DFT results

Within r²SCAN+U, melilite-type Sr2MnGe2O7 (remark: without LO-TO splitting) is found to have a highest phonon wavenumber at q = 0 (without LO–TO splitting) of 856 1/cm.

triclinic SrLa5F17 [P1] was studied in DFT (r2SCAN) (remark: without LO-TO splitting), where its highest phonon wavenumber at q = 0 (without LO–TO splitting) equals 445 1/cm.

zinc-blende GaAs [F-43m] was studied in DFT (r2SCAN), where its average linear CTE at 100 K equals 2.9 ppm/°C, its average linear CTE at 200 K equals 5.6 ppm/°C, its average linear CTE at 300 K equals 6.4 ppm/°C, its average linear CTE at 400 K equals 6.7 ppm/°C, its average linear CTE at 500 K equals 6.9 ppm/°C and its average linear CTE at 700 K equals 7.0 ppm/°C. Experimentally, it has a linear thermal expansion coefficient of 5.9 10⁻⁶/K (zincblende, 300 K).

Within r²SCAN+rVV10, orthorhombic K2VAs2 [Ibam] is found to have an rms vibrational amplitude of potassium along a single axis at T = 0 K of 0.066 Å, an rms vibrational amplitude of vanadium along a single axis at T = 0 K of 0.045 Å and an rms vibrational amplitude of arsenic along a single axis at T = 0 K of 0.049 Å.